Calculated properties

GGA-PBEsol gives the (001) facet of AgAu₆ (#12) (6.4 Å film) (remark: doubtful: the k-mesh, or the interpolation on it, may be too coarse) a density of electronic states g(E) within roughly 0.2 eV on either side of the Fermi level of 0.310 states/eV per atom.